Computed values

monoclinic HfO2, Li interstitial adjacent to Sr at the Hf position, total spin moment of 1 μB in the 0 charge state and 0 μB in the -1 charge state, with a metastable structure in the -1 charge state by DD-r²SCAN + one-dimensional multiphonon theory with HSE06 coupling (remark: one charge is never the lowest (negative U); the host also self-traps holes; from an extrapolated curve; near or past the s-wave limit, so it only shows fast capture; such values missed their lab check badly, and real capture can be far faster) => direct multiphonon-emission cross section for valence-band hole capture at 300 K, q = -1 6.7e-14 cm²
monoclinic Ga2O3, Ti at the Ga position, Ga site surrounded by 6 O atoms averaging 2.00 Å away, m_tot(q = +1) = 0 μB, m_tot(q = 0) = 1 μB by DD-r²SCAN + one-dimensional multiphonon theory with HSE06 coupling (remark: other routes probably dominate; such values missed their lab check badly, and real capture can be far faster) => direct nonradiative multiphonon electron capture cross section at T = 300 K, initial charge state +1 2.1e-15 cm²
B1 MgO, Fe at the Mg position, spin state with total moment 4 μB for defect charge +2 and 5 μB for defect charge +1 by HISS + one-dimensional multiphonon theory with HSE06 coupling (remark: other routes probably dominate; such values missed their lab check badly, and real capture can be far faster) => direct multiphonon-emission cross section for valence-band hole capture at 300 K, q = +1 1.4e-23 cm²
diamond cubic Si, O interstitial adjacent to a substitutional Pt impurity, spin state with total moment 0 μB for defect charge 0 and 1 μB for defect charge -1 by HSE06 + one-dimensional multiphonon theory (remark: such values missed their lab check badly, and real capture can be far faster) => direct nonradiative multiphonon electron capture cross section at T = 300 K, initial charge state 0 6.8e-16 cm², direct nonradiative multiphonon electron capture cross section at T = 150 K, initial charge state 0 7e-16 cm², direct nonradiative multiphonon electron capture cross section at T = 450 K, initial charge state 0 6e-16 cm², electron capture coefficient Cn at 300 K by direct multiphonon capture, initial charge state 0 1.4e-08 cm³/s, Ea of the electron capture cross section around 300 K, defect initially in charge state 0 0.00 eV